Compound & System & Method & Remark & Quadrupole coupling C_Q of ¹⁷O [MHz] & Field-gradient asymmetry η \\
\hline
amorphous InGaZnO$_4$ (a-InGaZnO$_4$) & O atom (bonded to 2 In and 1 Ga; 3.09 Å from the defect) at interstitial H (charge -1; as H on metal; nearest metals Ga at 1.6 Å, Zn at 1.8 Å, Zn at 2.9 Å, Zn at 3.2 Å and Zn at 3.3 Å) & r2SCAN meta-GGA & such values missed their lab check; a learned potential made the glass; the structure isn't a minimum in HSE06; usually not the lowest form at this charge & 6.12 & 0.40 \\